At the r2SCAN meta-GGA level, MnB4 (Pnnm) (+2.25% uniaxial deformation along [100]) shows a largest B–ligand distance in the first coordination shell of 2.156 Å and an average lateral strain of -0.284 %.
According to r2SCAN meta-GGA, VTiB2 (Pmc21) has a largest B–ligand distance in the first coordination shell of 1.785 Å.
At the HSE06+D3 level, B2ClBr5 (Pm) (at a pressure of 2 GPa) shows a largest B–ligand distance in the first coordination shell of 1.890 Å and a relative change in volume ΔV/V0 of -21.55 %.
At the HSE06 hybrid DFT level, Al4B2N2As3P (P1) (at 5 GPa) shows a largest B–ligand distance in the first coordination shell of 1.542 Å and a relative change in volume ΔV/V0 of -3.571 %.
At the HSE06 hybrid DFT level, Ga2BPAs2 (Imm2) (+2% isotropic strain within the (001) plane) shows a largest B–ligand distance in the first coordination shell of 2.157 Å and a strain component in the direction normal to (001) of -1.380 %.
At the HSE06+D3 level, BF2 (P21/c) (at 1 GPa) shows a largest B–ligand distance in the first coordination shell of 1.328 Å and a relative change in volume ΔV/V0 of -7.842 %.
According to HSE06+D3, C4H16B5NO11 (P1) has a largest B–ligand distance in the first coordination shell of 1.477 Å.
At the r2SCAN meta-GGA level, CrWB8 (Pmn21) (at 8 GPa) shows a largest B–ligand distance in the first coordination shell of 2.254 Å and a relative change in volume ΔV/V0 of -2.921 %.
According to GGA-PBEsol, FeB (Cmcm) (+0.5% uniaxial deformation along [010]) has a largest B–ligand distance in the first coordination shell of 1.817 Å and an average lateral strain of -0.146 %.
At the r2SCAN+rVV10 level, GaBN2 (Aem2) (at a pressure of 2 GPa) shows a largest B–ligand distance in the first coordination shell of 1.467 Å and a relative change in volume ΔV/V0 of -4.000 %.
According to r2SCAN meta-GGA, Pt4Mg2B (Cmmm) has a largest B–ligand distance in the first coordination shell of 2.105 Å.
At the r2SCAN meta-GGA level, Ta3B4 (Immm) (-1.5% uniaxial deformation along [001]) shows a largest B–ligand distance in the first coordination shell of 1.843 Å and an average lateral strain of 0.351 %.